Calculated properties

clean Mo(110) surface, reaction MoO2Br2 → MoO2Br* + Br* at a full inhibitor layer of bis(dimethylamino)dimethylsilane (bound by SiMe2(NMe2)2 → SiC6H17N2* + ½ H2; 2.0 per nm²), 1.54 nm² supercell, gas pressure 10 Pa by transition-state theory on optB88-vdW//r²SCAN+rVV10 (remark: not checked against measurements; from a constrained structure, not a true saddle; the inhibitors move aside, over an unknown barrier; the rate leaves out the wait in a deeper state, so may be far too fast; the top may be a constrained point on the way into the layer; with estimated vibrations) -> log10 of the reverse rate constant in s⁻¹ (400 °C) -11.0, log10 of the reaction probability per collision (400 °C) 0.0
intermediate minimum on the potential energy surface for the gas-phase ligand exchange CuCl + AlH3 → CuH + AlH2Cl, singlet, containing both reactant and product bonds, off the reaction pathway by ωB97M-V//ωB97X-D3(BJ) (remark: not checked against measurements) -> enthalpy at 298 K relative to the separated reactants -179.8 kJ/mol
the gas-phase dissociative ionization e⁻ + Ru(MeCp)H → Ru(MeCp)⁺ + H + 2 e⁻ by r²SCAN-D4//ωB97X-D3(BJ) (remark: not checked against measurements) -> thermochemical threshold energy at 0 K 8.83 eV
GaEt3 adsorbed on a free monolayer of h-BN, coverage 0.74 × 10¹⁴ cm⁻², molecular state by ωB97M-V//r²SCAN+rVV10 (remark: not checked against measurements) -> adsorption energy (negative if bound) -0.80 eV